Computed values

Crystal, Space group, System, Method, Remark, Result, lab value
RbKNaSb, P-3m1, -, PBEsol, -, elastic Debye temperature θD 174.4 K, -
rhombohedral NiCoFeMn, R3m, "+4.5% biaxial strain in the (0001) plane, other dimensions held", optPBE-vdW, -, magnetic moment 0.93 μ_B/atom, "unstrained NiCoFeMn (fcc, Fm-3m): saturation moment per atom = 0.19 μB (as-cast, not at 0 K)"
orthorhombic TiCu₂BaS₄, I222, at 3 GPa, r2SCAN, -, length of lattice vector a 5.948 Å; b-axis lattice constant 7.166 Å; c-axis lattice parameter 8.038 Å; D_calc 4.270 g cm⁻³; mean distance to the closest neighbouring atom 2.313 Å, -
monoclinic Bi₃Mn₄, C2/m, -, PET-OMat-S (machine-learned potential), without LO-TO splitting, maximum zone-center phonon frequency (no LO-TO splitting) 213 cm-1, -
tetragonal ZnRu₃Ta₈, P4/mmm, -, optB86b-vdW, doubtful: it includes the strain energy of another functional's geometry, ΔHf -0.17 eV/atom, -
orthorhombic CuO (cupric oxide), Cmce, -, r2SCAN+rVV10, -, "near-Fermi-level density of states (DOS, window half-width ≈ 0.2 eV) 0.643 states/eV per atom", -
cubic Fe₁₃Ge₃, Pm3̄m, -0.75% biaxial strain in the (001) plane, MACE-MPA-0 (machine-learned potential), -, volume per atom 11.9 Å^3/atom, -
orthorhombic ordered In₀.₈Ga₀.₂As₀.₂Sb₀.₈, Imm2, -0.8% biaxial strain in the (001) plane, SOGGA, -, average in-plane stress (tensile positive) -0.531 GPa, -
trigonal BaZnO₂ (barium zincate), P3₁21, -1% uniaxial strain along [0001], PBEsol, -, hole eff. mass (directional harmonic avg.) 2.765 m0; strain energy 0.477 meV per atom; uniaxial stress σ (positive in tension) -0.858 GPa, -
orthorhombic Pd₃V₄Ti₂, Fmm2, +3% shear strain between [010] and [001], r2SCAN, -, "near-Fermi-level density of states (DOS, window half-width ≈ 0.2 eV) 1.268 states/eV per atom; strain energy 3.304 meV per atom; shear stress σs 2.394 GPa", -
tetragonal Fe₇Ge, I4/mmm, -, PET-OMat-S (machine-learned potential), without LO-TO splitting, maximum zone-center phonon frequency (no LO-TO splitting) 300 cm-1, -
monoclinic In₃AlN₃As, Pm, -, LDA, doubtful: it includes the strain energy of another functional's geometry, ΔHf -0.28 eV/atom, -
trigonal ordered In₀.₆₂₅Ga₀.₂₅Sc₀.₁₂₅N, P3m1, -, PBEsol, -, volume per atom 14.3 Å^3/atom, -
trigonal AgRh₃Ir₂, P3m1, +0.75% uniaxial strain along [0001], SCAN, -, "near-Fermi-level density of states (DOS, window half-width ≈ 0.2 eV) 1.181 states/eV per atom", -
cubic PtEu₂, Fm3̄m, -, PBEsol, -, "near-Fermi-level density of states (DOS, window half-width ≈ 0.2 eV) 4.253 states/eV per atom; average band velocity magnitude at EF 0.472 10⁵ m/s; spin polarisation in the vicinity of the Fermi level 93.23 %; largest atomic spin magnetic moment 6.580 Bohr magnetons", -
tetragonal indium monotelluride, -, +2.4% uniaxial strain along [001], PBEsol, -, strain energy 2.625 meV per atom; uniaxial stress σ (positive in tension) 0.892 GPa, -
tetragonal RhZnSi₂, P4/nmm, -, mBEEF, doubtful: it includes the strain energy of another functional's geometry, ΔHf -0.24 eV/atom, -
rhombohedral AlRu₄Nb₂Ti, R3̄m, +1% biaxial strain in the (0001) plane, r2SCAN, -, εzz (z normal to the (0001) plane) -0.861 %, -
rhombohedral CaSbO₃, R3̄, -, PBEsol, doubtful, hole eff. mass (directional harmonic avg.) 1.350 m0, -
tetragonal ZnSr₂BaSb₂O, I4mm, -, PBEsol, -, volume per atom 30.7 Å^3/atom, -
BaRuO4, I41/amd, -, LDA, -, largest atomic spin magnetic moment 0.986 Bohr magnetons, -
orthorhombic ordered Ir₂Si₀.₅Ge₀.₅, Pmn2₁, +3.6% shear strain between [100] and [001], PBEsol, -, "near-Fermi-level density of states (DOS, window half-width ≈ 0.4 eV) 0.514 states/eV per atom; strain energy 6.243 meV per atom; shear stress σs 4.056 GPa", -
Zr3Ta3Si4, Amm2, -, PET-OMat-S (machine-learned potential), -, ΔHf -0.78 eV/atom, -
orthorhombic PbPt₁₀Si, Pmmm, -, r2SCAN+rVV10, -, volume per atom 15.5 Å^3/atom, -
vysotskite (palladium sulfide), P4₂/m, "+2.4% uniaxial strain along [100], other dimensions held", r2SCAN, -, strain energy 5.330 meV per atom; uniaxial stress σ (positive in tension) 4.105 GPa, -
monoclinic AlIr₃WMo₂Ge₂, Pm, -, HISS, -, "near-Fermi-level density of states (DOS, window half-width ≈ 0.2 eV) 0.472 states/eV per atom", -
cubic Sc₄Po₃Te, Pm3̄m, -, optB88-vdW, -, ΔHf -0.87 eV/atom, -
monoclinic V₂OH₂F₂, C2/c, -, optB88-vdW, -, largest atomic spin magnetic moment 1.876 Bohr magnetons, -
rhombohedral Cu₄BaSb₂, R3̄m, -, r2SCAN, -, volume per atom 20.6 Å^3/atom, -
monoclinic InAgCdMgS₄, Cm, -, r2SCAN, -, volume per atom 24.3 Å^3/atom, -
monoclinic C₆FI₂N₃O₆, C2, on the lattice of C6HI2N3O6, HSE06+D3(BJ), -, calculated lowest direct bandgap 2.789 eV, -
orthorhombic In₂ScSe₄, Imma, on the lattice of ScIn2S4, r2SCAN, -, "near-Fermi-level density of states (DOS, window half-width ≈ 0.4 eV) 0.357 states/eV per atom", -